Calculated properties

We ran PET-OMAD-S (machine-learned potential) on Zr4C3N (space group R-3m) (-2.25% biaxial strain in the (0001) plane, other dimensions held) and found that its strain-induced change in total energy is 21.86 meV/atom and its mean in-plane normal stress in the tension-positive convention is -13.04 GPa.

When B2 NiAl (space group Pm-3m) (+1% uniaxial strain along [111]) is calculated with PET-OMAD-S (machine-learned potential), the strain-induced change in total energy is 0.948 meV/atom and the uniaxial stress σ (positive in tension) is 2.573 GPa.

We ran DFT-PBEsol on CuLi3B4C4 (space group P2/m) (+3% uniaxial strain along [001]) and found that its strain-induced change in total energy is 0.430 meV/atom and its uniaxial stress σ (positive in tension) is 1.330 GPa.

When CuPt-ordered In$_{0.5}$Ga$_{0.5}$Sb (+1% uniaxial deformation along [11$\bar{2}$0]) is calculated with DFT-r2SCAN (remark: doubtful: it includes the strain energy of another functional's geometry), the strain-induced change in total energy is 0.017 meV/atom.